Calculated properties

When the reaction SiH3N(CH3)2* → N(CH3)2* + SiH3* on Si-terminated MnP-type RhSi(011) (axes b < a < c) precovered with 3.8 N(CH3)2 per nm² (A = 1.58 nm²) is calculated with optB88-vdW//rev-vdW-DF2 (remark: the same calculation in rev-vdW-DF2 missed its lab check on clean surfaces' barriers; an adsorbed state may be short-lived; it may split as it lands; the layer rearranges into a higher form than its reference, and a lower one may exist; only an estimate, as no saddle converged), the energy barrier for the surface reaction from the adsorbed initial state is 0.36 eV.
We ran PBEsol on r²SCAN+rVV10 geometries on a w-Al₀.₈₆B₀.₁₄N(0001) parallel-plate capacitor (MoSi₂(110) plates, shorted, V = 0) (8 cation planes thick, ordered alloy with zigzag chains of the rarer cation, tetragonal MoSi2 strained to fit the film, abrupt single-domain model) (remark: the same calculation in HSE06 missed its lab check; an electrode reconstructed) and found that its conduction-band offset from the electrode Fermi level (P away from the interface) is 2.42 eV, its electron Schottky barrier height with polarization pointing toward the interface is 2.10 eV, its Schottky barrier for holes ΦBp (P away from the contact) is 1.98 eV and its EF − EV at the interface that the polarisation points towards is 2.30 eV.
When the reaction Br(g) → Br(surface) on initially bare Nb(110), after adsorbing 9.8 Br per nm² (0.92 nm² cell) is calculated with rev-vdW-DF2//r²SCAN+rVV10 (remark: r2SCAN+rVV10 missed its lab check), the average reaction energy from zero to this coverage is -3.78 eV.
When N on O's site next to a vacancy of O in rutile GeO2 (P42/mnm) (charge +4, C1 but nearly Cs symmetry, local vibrational mode: the 2nd highest of 2, mainly a stretch of Ge-N) is calculated with HSE06 at r²SCAN's lattice (remark: its lab check passed, but had no case like this), the harmonic wavenumber is 973 1/cm.
We ran RPBE on r²SCAN geometries on Rh at an interstitial site in AlTi₂C (No. 194) (remark: not checked against measurements) and found that its Rh defect formation energy (reference: elemental bulk Rh) is -0.15 eV.
We ran r²SCAN on r²SCAN+rVV10 geometries on the adsorbed product of the step AlMe3 → AlMe2* + Me* on adsorbate-free Rh (111) facet (surface coverage 1.01 nm⁻²) (remark: the product may have lower forms) and found that its work function (WF) of the surface with the adsorbed species is 4.48 eV.
We ran PBEsol on HSE06 geometries on Au substituting for Si in zinc blende Si₀.₅Ge₀.₅ (No. 216) (an ordered alloy, charge +1, spin 1, about C1 symmetry) (remark: the ground state is unsure) and found that its total gold spin population is 0.26 electrons, its total germanium spin population is 1.08 electrons and its total silicon spin population is 0.66 electrons.
When the complex formed by Be substituting for Ga and a N vacancy in wurtzite GaN (charge +2, atom: N with 1 Be at 1.69 Å and 3 Ga at 1.95 to 1.98 Å, 1.7 Å from the defect) is calculated with r2SCAN, the QTAIM atomic charge of N in the ground state is -1.79 e and the defect-induced change in the Bader charge on nitrogen is -0.18 e.
We ran RPBE//rev-vdW-DF2 on the elementary step H₂O(ads) + I(ads) → HI(ads) + OH(ads) on D023-ZrAl₃(110) (Al termination) (remark: not checked against measurements) and found that its ΔE_rxn (species adsorbed separately) is 0.61 eV.
We ran HSE06 on V_O–S complex near the a-SiO₂/a-InGaZnO₄ interface (0.3 angstroms inside the SiO₂ (amorphous) from interface 1) (remark: one site in one model; a nearby site is lower; a lower state of another sort isn't counted; not checked against measurements) and found that its dissociation energy for release of a free S atom, EF = E_CBM of a-InGaZnO₄ is 4.01 eV.
We ran PBEsol on r²SCAN geometries on Mo diffusing by the vacancy mechanism in NbB₂ (No. 191) (occupying the Nb lattice site, associated with a missing Nb atom) (remark: not checked against measurements; activation energies built on it missed their lab check) and found that its migration energy in the (001) plane is 5.92 eV, its upper-bound activation energy for migration in three dimensions is 8.63 eV and its maximum saddle-point energy of the dopant-moving jumps, with the lowest dopant–vacancy pair as zero is 5.43 eV.
When the complex formed by Ge substituting for La and N substituting for O in hexagonal La₂O₃ (charge +3, spin 1/2, on the O site with 4 La at a mean 2.39 Å, about C1 symmetry, nucleus: La with 6 O at 2.29 to 2.76 Å and 1 N at 2.71 Å, 2.71 Å from the atom with the most spin) is calculated with HSE06, the integrated spin magnetization in the atom's Voronoi volume is 0.003 electrons, the atomic p spin population ρp (PAW sphere) is 0.001 electrons and the atomic f spin population ρf (PAW sphere) is 0.001 electrons.